* freestanding Hf₀.₅Zr₀.₅O₂ membrane with (101) faces and 5 cation layers, derived from the tetragonal P42/nmc polymorph, indices based on a 3.6 × 3.6 × 5.2 Å unit cell, alternating Hf/Zr layers, 4 extra O (peroxo) per 45 Å² on each side: r2SCAN+rVV10 (remark: not checked against measurements; it may have no barrier to the lower form; only metastable) surface stress along the 7.16 Å cell edge (tensile positive) -0.56 N/m, in-plane surface stress normal to the 7.16 Å lattice vector (positive = tensile) -0.70 N/m, absolute value of the shear surface stress τxy with x parallel to the 7.16 Å lattice vector 0.24 N/m